First-principles data

Formula	System	Functional	Remark	Result
elementary step CH3CH(CH3)OH(ad) → CH3CH(CH2)OH(ad) + H(ad) on acac-modified Ir(111) (ligand density 3.1 nm⁻²)	1.61 nm² cell, acac: acetylacetonate	rev-vdW-DF2	this method missed its lab check on clean surfaces' barriers; the layer has a lower arrangement that the search missed; the layer rearranges into a higher form than its reference, and a lower one may exist; the search may have missed a lower arrangement of the layer	activation energy from the adsorbed reactant 1.38 eV; apparent activation energy relative to the gas-phase reactant 0.86 eV
HCOOH* → COOH* + H* step on an Rh(111) slab with 2.5 Me-amd per nm² already adsorbed	1.57 nm² cell, Me-amd: N,N'-dimethylacetamidinate	r2SCAN+rVV10//rev-vdW-DF2	the same calculation in rev-vdW-DF2 missed its lab check on clean surfaces' barriers; the barrier may be too high, as the path starts above the reactants' lowest state; the slab's lower magnetic state isn't used	activation energy from the adsorbed reactant 0.24 eV; reverse activation energy relative to the separately adsorbed products 1.24 eV
elementary step CH2C(CH)CH2* + * → CH2C(C)CH2* + H* on Ni2Al3(10-11) with Al termination	-	optB88-vdW//rev-vdW-DF2	the same calculation in rev-vdW-DF2 missed its lab check	activation energy from the adsorbed reactant 1.70 eV
the reaction CH2C* → CHC* + H* on Al/Cu-terminated η2-CuAl(001) (axes b < c < a)	-	RPBE//rev-vdW-DF2	-	activation energy from the adsorbed reactant 1.21 eV
elementary step CH3OH* → CH2OH* + H* on F-covered Mo(321) with 10.8 preadsorbed F atoms per nm²	lateral cell area: 1.11 nm²	rev-vdW-DF2	this method missed its lab check on clean surfaces' barriers	activation energy from the adsorbed reactant 1.09 eV; reverse activation energy relative to the separately adsorbed products 0.52 eV; apparent activation energy relative to the gas-phase reactant 0.45 eV; ΔΔE_TS (covered − clean, each vs. gas phase) 0.82 eV
reaction NiCp(NO)* → Ni(NO)* + (Cp)* on Ni/Si-terminated NiSi(111) precovered with 2.6 H per nm²	lateral cell area: 1.16 nm²	rev-vdW-DF2	this method missed its lab check on clean surfaces' barriers; DFT didn't follow the whole path	activation energy from the adsorbed reactant 0.99 eV; apparent activation energy relative to the gas-phase reactant -1.29 eV; ΔΔE_TS (covered − clean, each vs. gas phase) 0.33 eV
the reaction Si3H8* → SiH3SiH2* + SiH3* on Ni-terminated δ-Ni2Si(100) (axes b < a < c) precovered with 2.9 CH2CHCH2 per nm²	1.05 nm² cell	r2SCAN+rVV10//rev-vdW-DF2	the same calculation in rev-vdW-DF2 missed its lab check on clean surfaces' barriers; the layer rearranges into a higher form than its reference, and a lower one may exist; an adsorbate has partly split; it may split as it lands	activation energy from the adsorbed reactant 0.71 eV
reaction Ru(C6H6)(tmm)* → Ru(cyclo[CCHCHCHCHCH])(tmm)* + H* on Ru(0001) precovered with 3.1 tmm per nm²	1.59 nm² cell, tmm: trimethylenemethane	rev-vdW-DF2	this method missed its lab check on clean surfaces' barriers; the barrier may be too high, as the path starts above the reactants' lowest state	activation energy from the adsorbed reactant 1.81 eV; apparent activation energy relative to the gas-phase reactant 1.27 eV
NiCl2* ⟶ NiCl* + Cl* on a 8.7 nm⁻² Cl-precovered, Si-terminated NiSi2(111) surface	lateral cell area: 1.15 nm²	rev-vdW-DF2	this method missed its lab check on clean surfaces' barriers; the surface itself rearranges; the saddle has no imaginary mode on a rigid slab	activation energy from the adsorbed reactant 0.54 eV
the reaction Ru(chd)(CO)3* → Ru(CO)3* + chd* on Al-terminated RuAl(100) precovered with 4.3 C2H5 per nm²	1.61 nm² cell, chd: 1,3-cyclohexadiene	RPBE//rev-vdW-DF2	the reactant is unbound in this method, so this means little	activation energy from the adsorbed reactant 2.13 eV
the reaction CH3Br* → CH3* + Br* on Al-terminated D023-ZrAl3(110)	-	RPBE//rev-vdW-DF2	-	activation energy from the adsorbed reactant 0.21 eV; apparent activation energy relative to the gas-phase reactant 0.18 eV
TaCl* → Ta* + Cl* step on Si-terminated TaSi2(10-12) carrying a preadsorbed silicon density of 15.7 per nm²	lateral cell area: 1.53 nm²	optB88-vdW//rev-vdW-DF2	the same calculation in rev-vdW-DF2 missed its lab check on clean surfaces' barriers; an adsorbed state may be short-lived; the layer has a lower arrangement that the search missed; the surface itself rearranges; the layer rearranges into a higher form than its reference, and a lower one may exist; the layer is metastable; only an estimate, as no saddle converged	activation energy from the adsorbed reactant 1.21 eV
reaction Cu(dmap)* → Cu(CH3N(CH3)CH2C(CH3)O)* + H* on Al/Cu-terminated θ-CuAl2(101)	dmap: 1-dimethylamino-2-propoxide	rev-vdW-DF2	this method missed its lab check; the barrier may be too low, as DFT didn't follow the whole path	activation energy from the adsorbed reactant 1.71 eV
reaction AlH3(N(CH3)3)* → AlH2(N(CH3)3)* + H* on Al/Sc-terminated Al3Sc(111) precovered with 5.2 I per nm²	lateral cell area: 1.16 nm²	RPBE//rev-vdW-DF2	the layer rearranges into a higher form than its reference, and a lower one may exist; the reactant is unbound in this method, so this means little	activation energy from the adsorbed reactant 0.11 eV
elementary step CH2CHNCH* + * → CHCHNCH* + H* on NiAl(100) with Al termination	-	rev-vdW-DF2	this method missed its lab check	activation energy from the adsorbed reactant 0.76 eV
SiH2I2* → SiHI2* + H* on F-precovered, Si-terminated tetragonal MoSi2(112) (14.5 F/nm²)	lateral cell area: 1.24 nm²	RPBE//rev-vdW-DF2	the surface itself rearranges; an adsorbed state may be short-lived; the layer has a lower arrangement that the search missed; the layer rearranges into a higher form than its reference, and a lower one may exist; may include a further rebuilding of the surface; the reactant is unbound in this method, so this means little	activation energy from the adsorbed reactant 2.17 eV
the reaction MoO2Cl2* → MoOCl2* + O* on Si-terminated Mo3Si(110) precovered with 3.7 N(CH3)2 per nm²	1.35 nm² cell	r2SCAN+rVV10//rev-vdW-DF2	the same calculation in rev-vdW-DF2 missed its lab check on clean surfaces' barriers; the layer rearranges into a higher form than its reference, and a lower one may exist; the search may have missed a lower arrangement of the layer	activation energy from the adsorbed reactant 0.66 eV; apparent activation energy relative to the gas-phase reactant -2.40 eV; ΔΔE_TS (covered − clean, each vs. gas phase) 0.07 eV
CH3* → CH2* + H* on RhAl(110), Al/Rh termination, 7.9 CH3 per nm² precoverage	lateral cell area: 1.01 nm²	rev-vdW-DF2	this method missed its lab check on clean surfaces' barriers	activation energy from the adsorbed reactant 0.83 eV; reverse activation energy relative to the separately adsorbed products 0.57 eV; ΔΔE_TS (covered − clean, each vs. gas phase) 1.17 eV
reaction SiHF2* → SiHF* + F* on Si-terminated ZrSi2(021) (axes c < a < b)	-	r2SCAN+rVV10//rev-vdW-DF2	the same calculation in rev-vdW-DF2 missed its lab check	activation energy from the adsorbed reactant 1.09 eV
reaction Al(CH3)3* → Al(CH3)2* + CH3* on Al-terminated γ-TiAl(110) precovered with 17.5 F per nm²	lateral cell area: 1.37 nm²	RPBE//rev-vdW-DF2	the surface itself rearranges; an adsorbed state may be short-lived; the layer has a lower arrangement that the search missed; the barrier may be too high, as the path starts above the reactants' lowest state; the search may have missed a lower arrangement of the layer; may include a further rebuilding of the surface	activation energy from the adsorbed reactant 0.96 eV
dissociation of adsorbed Hf(NH3)Br3 into adsorbed Hf(NH2)Br3 and H on the Hf/N-terminated HfN(100) surface	-	optB88-vdW//rev-vdW-DF2	the same calculation in rev-vdW-DF2 missed its lab check; the barrier may be too low, as DFT didn't follow the whole path	activation energy from the adsorbed reactant 0.30 eV
Ti(CH3)Cl3* → Ti(CH3)Cl2* + Cl* on Al-terminated Al3Ti(110) with 17.1 Al/nm² preadsorbed	lateral cell area: 1.4 nm²	r2SCAN+rVV10//rev-vdW-DF2	the same calculation in rev-vdW-DF2 missed its lab check on clean surfaces' barriers; DFT didn't follow the whole path	activation energy from the adsorbed reactant 0.09 eV; apparent activation energy relative to the gas-phase reactant -0.34 eV
fragmentation of surface-bound Co(CO)4 into surface-bound Co(CO)3 and CO on CoSi(100) with Co/Si termination and a pre-existing Si adlayer of 13.7 atoms nm⁻²	lateral cell area: 1.17 nm²	rev-vdW-DF2	this method missed its lab check on clean surfaces' barriers; the surface itself rearranges; the saddle has no imaginary mode on a rigid slab	activation energy from the adsorbed reactant 0.26 eV